amorphous InGaZnO₄, Ga atom (with a share of the trapped electrons; neighbours O at 1.85, 1.86 and 1.93 Å; nearest metal In at 2.73 Å; 1.71 Å from the defect) at an O vacancy (charge 0; the missing O was bonded to 2 In and 1 Ga; nearest metals In at 1.4 Å, Ga at 1.7 Å, In at 2.2 Å, Ga at 3.7 Å and Ga at 3.7 Å) / r2SCAN (remark: not checked against measurements; a learned potential made the glass; with the core hole its sign may differ) / initial-state Ga 1s binding-energy shift (relative to its element's mean in the defect-free film): 0.46 eV / initial-state Ga 1s binding-energy shift (relative to the same atom without the defect): 0.49 eV